DFT results

compound	system	theory	remark	result
clean Al(111) single-crystal surface	ordered monolayer of the phosphonic acid C7H9O3P (R-PO(OH)2 → RPO3H* + ½ H2, R = benzyl)	rev-vdW-DF2	this kind of calculation missed its lab check	coverage Γ of lowest E per molecule (tested at 3.63, 4.15 and 4.84) 3.63 molecules/nm²
adsorbate-free rutile-type TiO2(110)	ordered monolayer of the phosphonic acid C6H6F9O3P (R-PO(OH)2 → RPO3H* + H*, R = 1H,1H,2H,2H-perfluorohexyl, H* on a surface anion)	optB88-vdW on rev-vdW-DF2 geometries	this kind of calculation missed its lab check; sensitive to the slab's thickness; at one density or more, protons moved, so the layer isn't quite the equation's product	coverage Γ of lowest E per molecule (tested at 2.09, 2.61 and 3.49) 2.09 molecules/nm²
clean Ni(111) single-crystal surface	ordered monolayer of the phosphonic acid C11H25O3P (R-PO(OH)2 → RPO3H* + ½ H2, R = undecyl)	r2SCAN+rVV10 on rev-vdW-DF2 geometries	this kind of calculation missed its lab check	coverage Γ of lowest E per molecule (tested at 3.21, 3.85 and 4.81) 4.81 molecules/nm²
adsorbate-free rutile-type GeO2(110)	ordered monolayer of the thiol C10H5F17S (R-SH → RS* + H*, R = 1H,1H,2H,2H-perfluorodecyl, H* on a surface anion)	r2SCAN+rVV10 on rev-vdW-DF2 geometries	this kind of calculation missed its lab check; sensitive to the slab's thickness	coverage Γ of lowest E per molecule (tested at 2.24, 2.8 and 3.74) 2.24 molecules/nm²
pristine NiAl(110)	ordered monolayer of the phosphonic acid C12H24F3O3P (R-PO(OH)2 → RPO3H* + ½ H2, R = 12,12,12-trifluorododecyl)	r2SCAN+rVV10 on rev-vdW-DF2 geometries	this kind of calculation missed its lab check	coverage Γ of lowest E per molecule (tested at 2.89, 3.46 and 4.33) 4.33 molecules/nm²